Task: estimate the optB86b-vdW result for BiSbSe₂Te (Cm, No. 8) (remark: doubtful: it includes the strain energy of another functional's geometry).
Answer: energy of mixing from Sb2Se2Te and Bi2Se2Te in the R3m structure 2.072 meV/atom